DFT results

formula & space group & case & functional & workfunction [eV] \\
\hline
La$_3$Pd$_2$NiSn$_3$ & P$\bar{6}$2m & (10$\bar{1}$0) slab, 13.1 Å film & optPBE-vdW & 3.0 \\
Sc$_7$Rh$_2$Se$_2$ & - & (010) slab, about 14 Å thick (on the ordered crystal's own axes) & optB88-vdW & 4.1 \\
Ta$_4$NbC$_5$ & - & (001) slab, about 9 Å thick, with V for the outermost Ta & BEEF-vdW & 4.3 \\
SrScP & - & (100) slab, about 10 Å thick (on the ordered crystal's own axes), with Y for the outermost Sc & optB88-vdW & 3.0 \\
Sc$_2$SbS & R$\bar{3}$m & (11$\bar{2}$0) slab, 9.5 Å film & r2SCAN+rVV10+SOC & 3.7 \\
ScAl$_2$Si$_2$ & P$\bar{3}$m1 & (10$\bar{1}$1) slab, 9.3 Å film & LDA & 3.9 \\
CrMn$_3$Te$_8$ & R$\bar{3}$m & 2D sheet, 2 layers & SOGGA & 4.8 \\
La$_2$PtGa & P2$_1$/m & (010) slab, 6.5 Å film & SG4 & 3.0 \\